Calculated properties

Sr₂PdAgN [P4/mmm] | r2SCAN meta-GGA (remark: metallic, and in good metals electrons carry most of the heat) | electronic thermal conductivity from the Wiedemann–Franz law at 300 K: 28 W/m-K | B/G ratio: 2.06 | longitudinal wave velocity: 4.15 km s⁻¹ | transverse speed of sound: 2.25 km s⁻¹ | average sound velocity: 2.51 km s⁻¹ | Debye temperature (ΘD): 265 K | minimum lattice thermal conductivity: 0.60 W/m-K
LaRu3B2 [P6/mmm] | r2SCAN meta-GGA (remark: metallic, and in good metals electrons carry most of the heat) | electronic thermal conductivity from the Wiedemann–Franz law at 300 K: 20 W/m-K | B/G ratio: 2.15 | longitudinal wave velocity: 6.17 km s⁻¹ | transverse speed of sound: 3.30 km s⁻¹ | average sound velocity: 3.69 km s⁻¹ | Debye temperature (ΘD): 461 K | minimum lattice thermal conductivity: 1.2 W/m-K
HfZr2O [Pnna] | r2SCAN meta-GGA (remark: metallic, and in good metals electrons carry most of the heat) | electronic thermal conductivity from the Wiedemann–Franz law at 300 K: 16 W/m-K | B/G ratio: 1.87 | longitudinal wave velocity: 5.33 km s⁻¹ | transverse speed of sound: 2.97 km s⁻¹ | average sound velocity: 3.31 km s⁻¹ | Debye temperature (ΘD): 378 K | minimum lattice thermal conductivity: 0.92 W/m-K
Y₂Ni₃P₄ [P4̄m2] | r2SCAN meta-GGA (remark: metallic, and in good metals electrons carry most of the heat) | electronic thermal conductivity from the Wiedemann–Franz law at 300 K: 23 W/m-K | B/G ratio: 1.58 | longitudinal wave velocity: 6.71 km s⁻¹ | transverse speed of sound: 3.93 km s⁻¹ | average sound velocity: 4.36 km s⁻¹ | Debye temperature (ΘD): 525 K | minimum lattice thermal conductivity: 1.3 W/m-K